r2SCAN+rVV10 with HSE06 band edges run on bcc Ra (110)/monoclinic HfS3 (001) interface (remark: this method failed a lab check: a barrier's change between two metals on one substrate) finished: ΦBn = 0.12 eV, ΦBp = 1.82 eV
r2SCAN+rVV10 with HSE06 band edges run on monolayer WSSe (S side down) on NbC(100) (remark: this method failed a lab check: a barrier's change between two contacts, against spectra) finished: ΦBn = 0.192 eV, ΦBp = 1.738 eV
r2SCAN with HSE06 band edges run on Ba/4H-SiC (000-1) interface (remark: this method failed its lab check) finished: ΦBn = 2.69 eV, ΦBp = 0.45 eV
r2SCAN with HSE06 band edges run on Ti3Ga/AlN (000-1) interface (remark: this method failed its lab check) finished: ΦBn = 0.68 eV, ΦBp = 4.93 eV
r2SCAN with HSE06 band edges run on Ta2C on Si(110) (remark: this method failed its lab check) finished: ΦBn = 0.36 eV, ΦBp = 0.76 eV
r2SCAN+rVV10 with HSE06 band edges run on hexagonal Pd2Si (10-10)/orthorhombic CrSBr (001) interface (remark: this method failed a lab check: a barrier's change between two metals on one substrate) finished: ΦBn = 0.33 eV, ΦBp = 1.40 eV
r2SCAN with HSE06 band edges run on Er on SiGe(110) (remark: 4f levels left out) finished: ΦBn = 0.53 eV, ΦBp = 0.50 eV
r2SCAN with HSE06 band edges run on YAs/In2AsP (001) interface (remark: this method failed a lab check: a barrier's change between two contacts on one III–V crystal; this method failed a lab check: a barrier's change between two nitrides or other such compounds on Si or Ge) finished: ΦBn = 0.27 eV, ΦBp = 0.48 eV
r2SCAN+rVV10 with HSE06 band edges run on Pt (001)/ZrO2-terminated cubic perovskite-type BaZrO3 (001) finished: ΦBn = 2.41 eV
r2SCAN+rVV10 with HSE06 band edges run on rock-salt ThP (100)/hexagonal CdS (10-10) interface (remark: this method failed a lab check: a barrier's change between two metals on one substrate) finished: ΦBn = 0.13 eV, ΦBp = 2.06 eV
r2SCAN+rVV10 with HSE06 band edges run on P4/nmm InBi(102) on Pnma YScO3(110) (remark: this method failed a lab check: a barrier's change between two metals on one substrate) finished: ΦBn = 2.87 eV, ΦBp = 3.44 eV
r2SCAN+rVV10 with HSE06 band edges run on P4/nmm InBi(001) on F-43m ZnSe(100) (remark: this method failed a lab check: a barrier's change between two metals on one substrate) finished: ΦBn = 1.62 eV, ΦBp = 0.72 eV
r2SCAN with HSE06 band edges run on Ru2Si on Si(001), with segregated Sb (remark: this method failed its lab check) finished: ΦBn = 0.46 eV, ΦBp = 0.66 eV
r2SCAN+rVV10 with HSE06 band edges run on monolayer SnS on Fe(110) (remark: the sheet didn't stay whole; this method failed a lab check: a barrier's change between two contacts, against spectra) finished: ΦBn = 1.134 eV, ΦBp = 1.004 eV
r2SCAN+rVV10 with HSE06 band edges run on Fm-3m Ni(110) on R-3c GaF3(10-14) (remark: this method failed a lab check: a barrier's change between two metals on one substrate) finished: ΦBn = 2.08 eV, ΦBp = 5.69 eV
r2SCAN with HSE06 band edges run on Nb/InAlP2 (001) interface (remark: this method failed a lab check: a barrier's change between two contacts on one III–V crystal; this method failed a lab check: a barrier's change between two nitrides or other such compounds on Si or Ge) finished: ΦBn = 1.13 eV, ΦBp = 1.11 eV